Computed values

Cs2Co2O5 (C2/m)
functional: r²SCAN+U
net magnetization: 0.00 μB per atom